Compound, Symmetry, System, Method, Remark, Result
SrPtZn, P63/mmc, "Mg substituting for Zn, 1 in 8", GGA-PBEsol, doubtful, density of states within about 0.4 eV of the Fermi energy 0.354 states/eV per atom
Ta2RhAl3, P63/mmc, -, vdW-DF3-opt1, -, density of states within about 0.4 eV of the Fermi energy 0.605 states/eV per atom
WMo5N6, R32, "Sb dopant on a Mo site (site 1 of 3), 1 out of 20", r2SCAN+SOC, -, density of states within about 0.4 eV of the Fermi energy 0.506 states/eV per atom
W2RhCo, I4/mmm, "Ag substituting for Rh, 1 in 8", GGA-PBEsol, -, density of states within about 0.4 eV of the Fermi energy 0.647 states/eV per atom
Hf7TiIr4, Cm, two solute atoms far from each other, r2SCAN+SOC, -, density of states within about 0.4 eV of the Fermi energy 0.561 states/eV per atom
TiPdSi, P-62m, -, DFT-LDA, -, density of states within about 0.4 eV of the Fermi energy 0.654 states/eV per atom
NpSb2(110) slab, Cmce, 8.6 Å thin film, DFT-LDA, -, density of states within about 0.4 eV of the Fermi energy 2.653 states/eV per atom; near-E_F spin polarization 82.41 %; max. atomic spin moment m_s 3.672 μ_B
Rh2Cu5, P-1, "Au dopant on a Cu site (next to 8 Cu and 4 Rh), 1 out of 20", GGA-PBEsol, -, density of states within about 0.4 eV of the Fermi energy 0.987 states/eV per atom